Computed values

CrSbO4 [I41md]; PBE+U; calculated direct gap E_g^dir 1.46 eV